According to MACE-MPA-0 (machine-learned potential), Zr2TiSiO8 (I-4m2) has a lowest zone-center optical phonon frequency (negative if imaginary) of 125.3 cm^-1. At the PBEsol level, TiHf2NbSi4 (Pmmm) shows a lattice parameter a of 3.709 Å, a b lattice parameter of 4.539 Å, a length of lattice vector c of 7.550 Å, a crystal density of 7.971 g/cc, a ⟨dNN⟩ of 2.619 Å and a shortest Si nearest-neighbour distance of 2.579 Å. At the PBE level, LiBeP (P4/nmm) (+1% biaxial strain parallel to (001)) shows a calculated min. direct gap of 1.579 eV. At the PBEsol level, Fe6CoNi (Amm2) (+1% biaxial strain parallel to (001)) shows a lattice parameter a of 2.838 Å, a b lattice parameter of 7.994 Å, a length of lattice vector c of 7.856 Å, a crystal density of 8.436 g/cc, a ⟨dNN⟩ of 2.406 Å and a shortest Ni nearest-neighbour distance of 2.412 Å. According to GFN1-xTB (tight binding), GaAlAs2 (Ima2) has an energy relative to the R3m ordering of -2.460 meV/atom. At the r²SCAN level, Y4AsPSe3 (P-6m2) shows a lattice parameter a of 8.567 Å, a length of lattice vector c of 3.901 Å, a crystal density of 4.678 g/cc and a ⟨dNN⟩ of 2.820 Å. At the PBE level, LaH2Cl (P6/mmm) shows a G_VRH of 14.39 GPa, a Young's modulus (Voigt–Reuss–Hill average) of 39.05 GPa, a C11 of 91.26 GPa, a C12 of 26.34 GPa and a C13 of 2.95 GPa. According to optB88-vdW, 1T-TiSe2 has a density of states within about 0.2 eV of the Fermi energy of 0.283 states/eV per atom and an average vF of 3.462 10⁵ m/s. At the LDA level, ordered CdS0.2Se0.8 (R3m) shows an E_form of -0.6 eV/atom. At the PBEsol level, Pb3Zr2Se7 (I4/mmm) shows a crystal density of 6.823 g/cc, a ⟨dNN⟩ of 2.708 Å, a lattice parameter a of 5.183 Å and an avg. 1NN shell distance (Se site) of 2.611 Å. According to PBEsol, a sheet of CdPb5O6 (+0.5% uniaxial strain in its plane, at right angles to a shortest lattice vector) has a calculated Eg of 2.3 eV. At the r²SCAN+rVV10 level, TaNBr (P3m1) (external pressure of 4.5 GPa) shows a calculated Eg of 0.0 eV.